Calculated properties

Hg2InBi5 (space group Cm), (001) surface
functional: r²SCAN+rVV10
γ_surf: 0.5 J m⁻²

wolframite-type manganese tungsten oxide
functional: r²SCAN+U+rVV10
magnetization M: 0.0 μB/atom

Sc₂OSe₂ (space group Pnma), temperature: 300
functional: Boltzmann equation in r²SCAN
direction-averaged lattice contribution to the thermal conductivity at room temperature from Boltzmann transport theory at the r2SCAN level: 3.58 W m-1 K-1
minimum over directions of the lattice thermal conductivity κl at room temperature from r2SCAN Boltzmann transport: 1.86 W m-1 K-1
ratio of maximum to minimum directional lattice thermal conductivity at room temperature from the Boltzmann transport equation with the r2SCAN functional: 3.33
mean relative phonon linewidth at room temperature (r2SCAN): 1.9 %
wave-like tunneling fraction of the lattice thermal conductivity at room temperature calculated with r2SCAN: 7.25 %

Tm3MgIr4 (space group R-3m), (01-12) surface
functional: r²SCAN
γ_surf: 2.0 J m⁻²

scandium molybdenum nitride Sc₅MoN₆ (space group P1̄)
functional: r²SCAN
compression modulus: 221 GPa

ZnAl2GeN4 (space group I-42m)
functional: a thermal average over PBEsol's bands (fitted to HSE06's)
HSE06 conductivity effective mass of electrons: 0.299 m0
HSE06 hole conductivity mass m*_cond: 1.159 m0

lead indium oxide PbIn₂O₅ (space group Cmcm)
functional: HSE06
calculated lowest direct bandgap: 1.73 eV

tellurium disulfide (space group R3̄m)
functional: AMSET (on r²SCAN's bands)
μe in the photodiode: 129.5 cm²/Vs
mobility μp of holes in the photodiode material: 10.8 cm²/Vs

mercury zirconium oxide HgZr₂O₅ (space group Cmcm)
functional: HSE06
formation energy: -2.7 eV/atom

bismuth magnesium oxide Bi₂Mg₄O₉ (space group P3̄c1)
functional: r²SCAN
maximum directional lattice thermal conductivity at room temperature from the Boltzmann transport equation with r2SCAN: 9.13 W m-1 K-1

Ti-Ir compound Ti₄Ir₃ (space group P1̄)
functional: G₀W₀@r²SCAN
excited-electron lifetime at 2 eV from one-shot GW: 3.06 fs
inelastic mean free path of electrons at 2 eV from one-shot GW: 0.8 nm
inelastic mean free path of electrons at 5 eV from one-shot GW: 0.6 nm
τh at 2 eV (G₀W₀): 8.3 fs
hole IMFP at 2 eV (G0W0): 2.6 nm

HgZn2Se3 (space group Cc)
functional: r²SCANh, of the electrons alone, at long wavelengths
birefringence: 0.031
n: 2.684